DFT results

Within revPBE, a 2D slab of ZrTe₂ is found to have a D(E) averaged from about 0.2 eV below to about 0.2 eV above E_F of 0.334 states/eV per atom.

AlTaCSi (R3m) was studied in revTPSS, where its D(E) averaged from about 0.2 eV below to about 0.2 eV above E_F equals 0.254 states/eV per atom and its mean carrier speed at the Fermi energy equals 6.533 10⁵ m/s.